Calculated properties

## amorphous In-Zn-O with In:Zn = 1:5, O atom (bonded to 4 Zn; 3.27 Å from the defect) (the higher in coupling of 2 such) at an O vacancy (charge +2; the missing O was bonded to 4 Zn; nearest metals Zn at 1.9 Å, Zn at 2.3 Å, Zn at 2.3 Å, Zn at 2.6 Å and Zn at 3.1 Å)
r2SCAN results
remark: such values missed their lab check; a learned potential made the glass
nuclear quadrupole coupling constant C_Q of ¹⁷O: -1.46 MHz
asymmetry parameter of the nuclear quadrupole interaction: 0.74